Computed values

RbTa3Mo6Si18N36 (#38)
functional: r2SCAN
formation enthalpy: -1.2 eV per atom

SrLaMnAlO6 (#194)
functional: r2SCAN+rVV10
atomic volume: 11 Å³ per atom

Bi2Pt2AuTe4 (#164)
functional: r2SCAN+rVV10
net spin moment: 0.0 μ_B/atom

PtMo17S36 (#38)
functional: HSE06+D3
net spin moment: 0.0 μ_B/atom

Fe3Al (P4/mmm), (001) surface, slab: large
functional: RPBE
energy of nitrogen adsorption with the revised Perdew–Burke–Ernzerhof (RPBE) functional: -0.78 eV

Cu2InAlSeS3 (#1)
functional: r2SCAN
formation enthalpy: -0.8 eV per atom

MgCdSn2As4 (#82), neutral missing cadmium atom (VCd)
functional: r2SCAN
total magnetic moment change ΔM upon vacancy formation: 0.00 μ_B

Pt2SbP7F24 (R3m)
functional: HSE06+D3
formation enthalpy: -2.4 eV per atom

ThPt12 (#166)
functional: r2SCAN
shear modulus of elasticity: 83 GPa
modulus of elasticity: 223 GPa

CsPt2Te3 (#164), (0001) slab
functional: r2SCAN+rVV10
surface energy: 0.2 J m⁻²

Mg5Zn2O7 (#59), face: (1 0 7)
functional: a search for surface states (r2SCAN)
computed electronic gap of the surface: 2.52 eV

KLi5Nb6O12 (R-3m)
functional: r2SCAN
net spin moment: 0.0 μ_B/atom

B2AsP (#122)
functional: HSE06
computed energy band gap: 1.9 eV

(H3O)2(N2O5)(NO3)2 (#2)
functional: GLLB-SC
computed minimum direct gap minus fundamental gap from GLLB-SC: 0.05 eV

NaCrV4O12 (#2)
functional: r2SCAN+U
bulk elastic modulus: 75 GPa

Ba7Ca8SnO16 (Pmn21)
functional: r2SCAN0
net spin moment: 0.0 μ_B/atom

hexagonal yttrium oxysulfide
functional: the study of doping limits (r2SCAN, against HSE06's band edges)
n-type dopability limit below the conduction-band minimum (CBM): -0.64 eV
p-type doping limit above the VBM: 0.28 eV

NbMnCo2 (#44), (1 1 0) slab
functional: r2SCAN
vacuum work function: 4.3 eV

Ag2MgSiSe4 (I-4)
functional: r2SCAN+rVV10
formation enthalpy: -0.6 eV per atom

SrCa2Be2ZnSi3 (Cmcm)
functional: LDA
formation enthalpy: -0.4 eV per atom

W2Pt5Cu2 (#139)
functional: r2SCAN
ρ_calc: 18.73 g/cm3
formation energy with respect to competing phases: 98 meV atom⁻¹
cohesive energy (E_coh): 5.98 eV per atom
Fermi-level density of states: 0.69 per eV per atom

TaVCo (#38)
functional: r2SCAN
atomic volume: 14 Å³ per atom

Zr9N10 (#194), (0001) slab
functional: r2SCAN
surface energy: 0.4 J m⁻²

titanium dioxide (TiO2) (#150)
functional: PBEsol
shear modulus of elasticity: 99 GPa
modulus of elasticity: 258 GPa
observed: TiO2 (phase not stated): shear modulus 113 GPa (polycrystal, 298 K), Young's modulus 283 GPa (298 K, isotropic average from single-crystal elastic constants)

In2W3N6 (#182)
functional: r2SCAN
ρ_calc: 11.45 g/cm3
formation energy with respect to competing phases: 78 meV atom⁻¹
cohesive energy (E_coh): 5.55 eV per atom
Fermi-level density of states: 0.04 per eV per atom

Sr3Mn2TiO9 (P-3m1)
functional: r2SCAN
formation enthalpy: -2.9 eV per atom

trirutile LiTaWO6
functional: r2SCAN
average surface energy γ_avg of the Wulff particle: 0.55 J m⁻²
surface area fraction of the dominant form on the equilibrium crystal shape: 57 %
flatness of the crystal's equilibrium form: 2.73
elongation ratio of the Wulff shape: 1
particle sphericity from the Wulff construction: 0.75
5 nm particle formation energy: -2.610 eV per atom

Rb2ZnSnO4 (#29)
functional: r2SCAN
atomic volume: 18 Å³ per atom

Ba3Y2Zr2Si16N28 (Pm)
functional: r2SCAN
atomic volume: 12 Å³ per atom

LiLuMg6 (P-43m)
functional: r2SCAN
bulk elastic modulus: 36 GPa

Ca11ZrC24 (#12)
functional: r2SCANh
computed energy band gap: 0.9 eV

VO(PO4) (P4/n)
functional: r2SCAN+D4
ρ_calc: 3.47 g/cm3
formation energy with respect to competing phases: -78 meV atom⁻¹